crystal, symmetry, case, theory, remark, result
dissociation of adsorbed CHC(O)O into adsorbed CC(O)O and H on Ru(10-15), -, -, RPBE//rev-vdW-DF2, not checked against measurements, reaction energy at infinite separation of the adsorbed species -0.79 eV
"one Bi atom on free-standing monolayer 1T-HfSe2 with two Se vacancies, one in each face and as close as they can be", -, at the transition state for passing through, r2SCAN+rVV10, the spin state depends on the k-mesh, Hirshfeld spin moment of Bi 0.00 μ_B; total magnetization 1 μ_B
surface reaction NH3* + Br* → NH2* + HBr* on the Si-terminated TaSi2(10-12) surface, -, -, r2SCAN+rVV10//rev-vdW-DF2, not checked against measurements, reaction energy at infinite separation of the adsorbed species 0.93 eV
monoclinic IGZO, P2/m, "Ir_Ga, Ga and Zn ordered in rows, charge +3, spin 1/2, about Cs symmetry, nucleus: In with 6 O at 2.15 to 2.33 Å, 3.73 Å from the atom with the most spin", HSE06, the isotropic part lacks core polarization, smallest-magnitude principal value of the ¹¹⁵In hyperfine tensor -7.79 MHz; intermediate-magnitude principal value of the ¹¹⁵In hyperfine tensor -7.93 MHz; largest-magnitude principal component of the indium-115 hyperfine interaction -8.33 MHz
gaseous SeBr4, -, name: selenium tetrabromide, ωB97M-V without VV10//ωB97X-D3(BJ), not checked against measurements, mean static electronic polarizability volume α′ 20.7 Å3
EtCp* + O* → cyclo[C(CHCH3)CHCHCHCH]* + OH* on Ir(211), -, -, RPBE//rev-vdW-DF2, not checked against measurements, reaction energy at infinite separation of the adsorbed species 0.04 eV
gas-phase ion-pair formation e⁻ + HfCl2(NEtMe) → HfCl(NEtMe)⁺ (rearranged) + Cl⁻ + e⁻, -, -, ωB97M-V//ωB97X-D3(BJ), not checked against measurements, thermodynamic threshold energy at 0 K 7.79 eV
H_ads on free-standing monolayer puckered GeS, -, -, r2SCAN+rVV10, not checked against measurements, "formation energy for charge state q = 0, with H2 gas as the source 1.14 eV"
the aqueous reaction HBr + Ta(O)(OH)2(OTa(O)(OH)2) → Ta(O)Br(OH)2 + Ta(O)(OH)3, -, "undissociated molecules at 1 mol/L in pure water, no explicit solvent", ωB97M-V/C-PCM//B3LYP-D4, checked against only a few measurements, ΔG of reaction (25 °C) -8.7 kJ mol⁻¹
an isolated pair of neutral B and Rb atoms, -, "lowest electronic state found, relative to the separate atoms", scalar-relativistic Hartree-Fock, not checked against measurements, interaction energy at a separation of 0.125 Å 8780.1 eV; interaction energy at a separation of 0.15 Å 6336.6 eV; interaction energy at a separation of 0.2 Å 3653.8 eV; interaction energy at a separation of 0.25 Å 2350.1 eV; interaction energy at a separation of 0.3 Å 1624.9 eV; interaction energy at a separation of 0.35 Å 1144.1 eV
amorphous indium-zinc oxide (1:2 In:Zn), -, "Zn atom (bonded to 4 O at 1.95 to 2.00 Å) (the higher in coupling of 2 such), melt-quench model no. 1, without defects", HSE06 on r2SCAN geometries, "such values missed their lab check; a learned potential made the glass; the sign means little, as η is near 1", ⁶⁷Zn NQCC (C_Q) 10.9 MHz
Cu, Fm-3m, Fe on Cu's site at the top of the slip by 1/6[11-2] on (111), RPBE on r2SCAN geometries, not checked against measurements, "ΔE_seg (site adjacent to the fault plane, nearest position, negative = segregation favored) 0.020 eV"